Simulation summary

Compound & Space group & Theory & Result \\
\hline
orthorhombic AgVSe2 & Pbcm, No. 57 & DFT-HSE06 & calculated least direct gap 1.39 eV \\
monoclinic Ge2P2S6 & P21/c, No. 14 & DFT-HSE06 & calculated least direct gap 2.80 eV; calculated band gap with spin-orbit coupling 2.79 eV \\